r2SCAN gives U3O6F in Immm a maximum magnetic moment on an individual atom of 1.50 μ_B and an unsigned degree of spin polarisation at E_F of 100 %.